DFT results

r2SCAN meta-GGA gives ScBiO4 (Cmmm) (at 4 GPa) a volume of 12.6 Å³ per atom. r2SCAN meta-GGA predicts that InN₅Sc₂Y₂ (C2) has a strong-absorption edge at α = 10 × 10⁴ cm⁻¹ of 2.316 eV, a R at 589 nm of 29.94 %, a 589 nm refractive index of 3.389, an absorption index k at 589 nm of 0.292, a 193 nm refractive index of 2.489 and an absorption index k at 193 nm of 1.686. AK13 gives BaCr₂O₅ (Pmmn) a maximum local spin moment of 2.000 Bohr magnetons. DFT (PBEsol) gives Ba₂IrLaO₆ (C2/m) a volume of 15.4 Å³ per atom.